Calculated properties

When a Si dangling bond (backed by two Si and one O) near the interface of HfO2/SiO2 on Si(001) (0.6 Å into the Si from interface 1, the upper (001) face of Si against SiO2, total charge 0, reaction: Si• + H2S → Si-SH + H) is calculated with HISS (remark: one path at one site in one model; the released atom ends up bonded, not free; not checked against measurements), the energy of the initial state relative to the neutral dangling bond alone and H2S in the gas is 0.91 eV and the energy of the final state relative to the neutral dangling bond alone and H2S in the gas is -0.14 eV.